| formula | space group | method | result | experiment |
|---|---|---|---|---|
| orthorhombic perovskite MgTiO₃ | Pnma | HSE06 hybrid DFT | calculated electronic band gap 4.04 eV | MgTiO3 (geikielite, R-3): band gap = 3.7 eV |
| HfTiSn₄Al₆ | I4̄2m | r2SCAN meta-GGA | volume 19.8 Å³ per atom | - |